Simulation summary

Q: What does MACE-MPA-0 (machine-learned potential) give for Ni_Ru in BaLaRu2Ge2 (P4mm) (site fraction 1/8)?
A: The substitution energy is 0.3 eV.

Task: estimate the EAM (force field) result for AuCu2 (I4/mmm).
Answer: volume 13 Å³/atom

Task: estimate the PET-OMAD-S (machine-learned potential) result for Ir2CuZn3 (P2/m).
Answer: volume 13 Å³/atom

Q: What does PBEsol give for La2Al2SiGeO10 (C2)?
A: The highest zone-centre vibration of the computed cell is 901.4 cm⁻¹.

Q: What does optB88-vdW give for Au_Pd in YPt5Pd2 (Pbam) (site fraction 1/8)?
A: The density of states within about 0.4 eV of the Fermi level is 1.016 states/eV per atom.

Task: estimate the HSE06 result for a (101) film of CdO (about 10 Å thick, with Mg for the outermost Cd).
Answer: electron affinity 3.9 eV

Q: What does MACE-MPA-0 (machine-learned potential) give for Y8ON5 (Cmmm)?
A: The volume is 17 Å³/atom.

Task: estimate the r²SCAN+rVV10 result for Se_Br in a sheet of CdMn2Br6 (site fraction 1/24).
Answer: net spin moment of the cell 39 μB and largest spin moment on one atom 4.604 μB

Q: What does r²SCAN give for Zr_Ta in TaNbWMo (Cmm2) (site fraction 1/9)?
A: The substitution energy is 0.8 eV.

Task: estimate the PBEsol result for Sc2Ag2CrW3O16 (P-4m2) (remark: doubtful: the cell and its end members may not have kept one structure).
Answer: energy of mixing from ScAgCr2O8 and ScAgW2O8 in the I-4m2 structure -18.03 meV/atom

Q: What does HSE06 give for S_Se in Mg2CdZnSe4 (I-42m) (site fraction 1/16)?
A: The calculated widest gap near the Fermi level is 2.701 eV and the calculated gap between filled and empty levels is 2.701 eV.

Task: estimate the PBEsol result for As_Si (next to 4 Si) in ordered Si0.5Sn0.5 (I-4) (site fraction 1/15).
Answer: substitution energy 0.7 eV

Task: estimate the HSE06 result for Bi_Se in B1 magnesium selenide (site fraction 1/27) (remark: doubtful: it includes the strain energy of another functional's geometry).
Answer: substitution energy 4.1 eV

Q: What does vdW-DF2 give for a (010) slab of ZrRhGe (Pnma) (film 6.0 angstroms in thickness) (remark: doubtful: it includes the strain energy of another functional's geometry)?
A: The surface energy is 1.4 J/m2.

Task: estimate the r²SCAN result for the (11-20) surface of SrCuAs (P-6m2) (8.3 Å film).
Answer: ionization energy 3.3 eV

Task: estimate the LDA result for Bi2S2Te (R-3m).
Answer: mean electron effective mass 0.15 m_e

Q: What does HSEsol give for the (010) surface of LaAsS (Pnma) (9.8 Å film)?
A: The work function is 4.3 eV.

Task: estimate the r²SCAN result for a (010) slab of LaTaN2O (P21/m) (film 3.9 angstroms in thickness).
Answer: electron affinity 1.4 eV

Q: What does PET-OMat-S (machine-learned potential) give for Hg_Ag in Rb3KAg2P2 (Pm) (site fraction 1/8)?
A: The substitution energy is 0.3 eV.

Q: What does r²SCAN+D3(BJ) give for Nb_Pt (next to 3 Se and 3 Te) in ordered PtSe1.2Te0.8 (P-3m1) (site fraction 1/20)?
A: The density of states within about 0.4 eV of the Fermi level is 0.347 states/eV per atom.

Q: What does r²SCAN+SOC give for the (10-10) surface of Sc3Pt4In (R-3m) (5.3 Å film) (remark: doubtful: it includes the strain energy of another functional's geometry)?
A: The surface energy is 1.4 J/m2.

Q: What does r²SCAN give for a (11-20) slab of YScCu2O4 (P-3m1) (film 6.7 angstroms in thickness)?
A: The electron affinity is 1.7 eV.

Task: estimate the SCAN result for a (10-10) slab of Ge5Si (P-62m) (hydrogen-terminated film, 11.9 Å thick) (remark: doubtful: it includes the strain energy of another functional's geometry).
Answer: surface energy relative to the bulk and H2 molecules 0.384 J/m²

Task: estimate the PBEsol result for Cu substituting for Ag in AgInSe2 (R-3m) (1 in 7).
Answer: substitution energy 0.3 eV

Q: What does LDA give for a (100) slab of HfZrSn (P4/nmm) (film 10.2 angstroms in thickness)?
A: The work function is 4.1 eV.

Q: What does r²SCAN give for a neutral Si vacancy in LuCu2Si2 (I4/mmm) (25-atom cell, from the pure elements)?
A: The formation energy is 2.1 eV.

Q: What does PBEsol give for the (100) surface of In2GaP2Sb (I-4m2) (4.2 Å film)?
A: The calculated band gap is 0.5 eV.

Task: estimate the HSE06 result for Na_Si in hexagonal tungsten disilicide (site fraction 1/18).
Answer: calculated gap between filled and empty levels 0.000 eV

Task: estimate the HSE12s result for a (10-10) slab of Y6RuSb2 (P-62m) (film 14.1 angstroms in thickness) (remark: doubtful: it includes the strain energy of another functional's geometry).
Answer: surface energy 0.8 J/m2

Task: estimate the r²SCAN result for Ga substituting for Se in YSeO3F (P21/c) (1 in 4).
Answer: net spin moment of the cell 1 μB and largest spin moment on one atom 0.279 μB

Task: estimate the MS-B86bl result for Cd substituting for Mg in CaMgAg4 (F-43m) (1 in 4).
Answer: density of states within about 0.4 eV of the Fermi level 0.464 states/eV per atom

Q: What does MACE-MPA-0 (machine-learned potential) give for ordered Rb2Al1.5In1.5 (Imm2)?
A: The formation energy is 0.0 eV/atom.